Computed values

C dangling bond (backed by three C, a C on a Si site of the top layer) with As in place of the C near the interface of SiO2 on the polar faces of 4H-SiC (model 4), interface 1 (SiO2 on the silicon face, (0001), of 4H-SiC), 1.1 Å into the 4H-SiC
functional: DFT-r2SCAN
remark: one site in one model; one charge is only metastable; the same calculation in HSE06 missed its lab check
trap energy ET − EV for the +1/0 transition, with EV of 4H-SiC: -0.23 eV
trap energy ET − EV for the 0/-2 transition, with EV of 4H-SiC: 3.50 eV